{"formula": "(100) tetragonal FeLaGe3 surface", "sg": "I4mm, #107", "case": "thickness t = 4.3 Å", "xc": "PET-OMat-S (machine-learned potential)", "surface energy [J/m2]": 0.98}